We ran Boltzmann equation in the hybrid HSE06 on orthorhombic ScGd3O6 (space group Cmc21, No. 36) (remark: without scattering by spins) and found that its lattice thermal conductivity anisotropy ratio κ_max/κ_min at 300 K (BTE, HSE06) is 1.49, its min. principal κL (300 K, BTE, HSE06) is 2.81 W m-1 K-1 and its average lattice thermal conductivity at 300 K (HSE06) is 3.34 W m-1 K-1.
We ran Boltzmann equation in the hybrid HSE06 on orthorhombic nickel(II) selenate (space group Cmcm, No. 63) (remark: without scattering by spins) and found that its lattice thermal conductivity anisotropy ratio κ_max/κ_min at 300 K (BTE, HSE06) is 1.44, its min. principal κL (300 K, BTE, HSE06) is 6.54 W m-1 K-1 and its average lattice thermal conductivity at 300 K (HSE06) is 7.99 W m-1 K-1.